An O atom (bonded to 2 In, 1 Ga and 1 Zn; 3.17 Å from the defect) at an O vacancy holding one H (charge -1; as H on metal; the missing O was bonded to 1 In, 1 Ga and 1 Zn; nearest metals In at 1.9 Å, Ga at 2.1 Å, Zn at 2.1 Å, Ga at 2.8 Å and Ga at 3.2 Å) in amorphous InGaZnO4 was studied in LAK on r2SCAN geometries (remark: such values missed their lab check; a learned potential made the glass; it may ionize in a larger cell; metals trap two of the electrons, and in HSE06 such forms are almost never as stable as charge +1), where its ¹⁷O QCC (C_Q) equals -1.96 MHz.